Q: What does PET-OMat-S (machine-learned potential) give for monoclinic Ta4NbV2 (P21/m)?
A: The speed of sound (shear waves, polycrystal) is 1.443 km s⁻¹ and the Debye characteristic temperature from elastic data is 189.9 K.

Task: estimate the SevenNet-0 (machine-learned potential) result for cubic Ti12Zn2AlGa (Fm-3).
Answer: speed of sound (shear waves, polycrystal) 1.884 km s⁻¹ and Debye characteristic temperature from elastic data 251.2 K

Q: What does BEEF-vdW give for cubic ordered BaMg0.25Cd0.75 (Im-3m)?
A: The speed of sound (shear waves, polycrystal) is 1.561 km s⁻¹ and the Debye characteristic temperature from elastic data is 150.9 K.

Q: What does PET-OMat-S (machine-learned potential) give for rhombohedral CoPt3Al4 (R3)?
A: The speed of sound (shear waves, polycrystal) is 2.606 km s⁻¹ and the Debye characteristic temperature from elastic data is 358.4 K.

Task: estimate the SevenNet-0 (machine-learned potential) result for trigonal CsKRhF6 (P3m1) (remark: doubtful: it relaxed to a cell whose proportions differ from the given one's by over 8%).
Answer: speed of sound (shear waves, polycrystal) 1.151 km s⁻¹ and Debye characteristic temperature from elastic data 144.1 K

Task: estimate the SevenNet-0 (machine-learned potential) result for monoclinic Co4Ni4CuRu5 (Pm).
Answer: speed of sound (shear waves, polycrystal) 1.927 km s⁻¹ and Debye characteristic temperature from elastic data 283.3 K

Task: estimate the PET-OMat-S (machine-learned potential) result for orthorhombic LaLuCr2CSi2 (Cmcm).
Answer: speed of sound (shear waves, polycrystal) 3.215 km s⁻¹ and Debye characteristic temperature from elastic data 403.8 K

Task: estimate the PET-OMat-S (machine-learned potential) result for Nb2TaMo5W (Cm).
Answer: speed of sound (shear waves, polycrystal) 2.725 km s⁻¹ and Debye characteristic temperature from elastic data 357.2 K

Q: What does PBEsol give for CrTiZrN3 (I4mm)?
A: The speed of sound (shear waves, polycrystal) is 4.874 km s⁻¹ and the Debye characteristic temperature from elastic data is 745.8 K.

Q: What does r2SCAN give for tetragonal CoPdNi4 (P4mm)?
A: The speed of sound (shear waves, polycrystal) is 3.088 km s⁻¹ and the Debye characteristic temperature from elastic data is 456.8 K.

Q: What does EAM (force field) give for monoclinic Co8Ni2Pt (C2/m)?
A: The speed of sound (shear waves, polycrystal) is 2.425 km s⁻¹ and the Debye characteristic temperature from elastic data is 361.2 K.

Task: estimate the SevenNet-0 (machine-learned potential) result for trigonal ScU3Co6Ge2 (P3m1).
Answer: speed of sound (shear waves, polycrystal) 1.409 km s⁻¹ and Debye characteristic temperature from elastic data 194.3 K

Task: estimate the PET-OMat-S (machine-learned potential) result for monoclinic Cu2Ag4Au2Al (Cm).
Answer: speed of sound (shear waves, polycrystal) 1.427 km s⁻¹ and Debye characteristic temperature from elastic data 190.1 K

Task: estimate the r2SCAN result for orthorhombic Sc3AsSeS (Imm2).
Answer: speed of sound (shear waves, polycrystal) 3.580 km s⁻¹ and Debye characteristic temperature from elastic data 438.8 K

Task: estimate the MACE-MPA-0 (machine-learned potential) result for monoclinic Mg2GaAlIn2O8 (Cm).
Answer: speed of sound (shear waves, polycrystal) 3.691 km s⁻¹ and Debye characteristic temperature from elastic data 541.9 K

Q: What does EAM (force field) give for monoclinic Ni8CuAu2 (C2/m)?
A: The speed of sound (shear waves, polycrystal) is 2.142 km s⁻¹ and the Debye characteristic temperature from elastic data is 312.5 K.